Computed values

According to r²SCAN with semicore states, an O atom (bonded to 1 In, 1 Ga and 1 Zn at 1.82 to 2.10 Å) (the lower in coupling of 2 such) in low-density amorphous InGaZnO₄ (4.75 g/cm³) (defect-free, melt-quenched sample 8) (remark: such values missed their lab check; a learned potential made the glass) has a ¹⁷O quadrupole coupling constant (C_Q) of 5.43 MHz.